First-principles data

[r²SCAN+U] La2CoRuO8 (#2): largest sphere-integrated spin magnetic moment = 1.73 Bohr magnetons
[r²SCAN] La3Ni2Au4 (#12): orbital-resolved DOS at E_F for La 5d (eV⁻¹ per La atom) = 1.01, orbital-resolved DOS at E_F for La 4f (eV⁻¹ per La atom) = 0.10, orbital-resolved DOS at E_F for Ni 3d (eV⁻¹ per Ni atom) = 0.55, orbital-resolved DOS at E_F for Au 5d (eV⁻¹ per Au atom) = 0.069
[r²SCAN] MgAu2ZnGa (#156): number of 5d electrons per gold atom in filled states = 9.7, centroid of the occupied Au 5d PDOS (E_F = 0) = -5.34 eV, number of 3d electrons per zinc atom in filled states = 10, centroid of the occupied Zn 3d PDOS (E_F = 0) = -7.50 eV, number of 4s electrons per gallium atom in filled states = 1.5, centroid of the occupied Ga 4s PDOS (E_F = 0) = -6.52 eV
[r²SCAN] LaRh6Si3Sb (#187): optical absorption per unit volume of a small spherical particle in water between 400 and 700 nm = 14 μm²/μm³, optical absorption per unit volume of a small spherical particle in water between 700 and 1350 nm = 4.3 μm²/μm³
[r²SCAN+U] TiV2MoO6 (#146): modulus of rigidity = 50.3 GPa, Young's modulus (Y) = 139 GPa, lateral contraction ratio ν = 0.39, mass density = 5.28 g/cm3, modulus of hydrostatic compression = 203 GPa, A^U = 3.1
[r²SCAN+rVV10 shifted to the HSE06 gap] C4H12N12Na2O6 (C2/m): refractive index at 589 nm in a direction 28° from the a axis = 1.47, refractive index (589 nm, 24° from c) = 1.76, refractive index along the b axis at 589 nm = 2.00
[r²SCAN] SrPdGa6 (P4/mmm): orbital-resolved DOS at E_F for Sr 4d (eV⁻¹ per Sr atom) = 0.24, orbital-resolved DOS at E_F for Pd 4d (eV⁻¹ per Pd atom) = 0.12, orbital-resolved DOS at E_F for Ga 4s (eV⁻¹ per Ga atom) = 0.050, orbital-resolved DOS at E_F for Ga 4p (eV⁻¹ per Ga atom) = 0.22
[HSE] Bi2ZnO6 (#136): theoretical smallest direct gap = 0.60 eV, theoretical band gap including spin-orbit coupling = 0.55 eV, theoretical minimum vertical band gap in the presence of SOC = 0.66 eV; vs measured: band gap = 1.8 eV (approximate, n-type conducting), band gap = 1.53 eV (trirutile)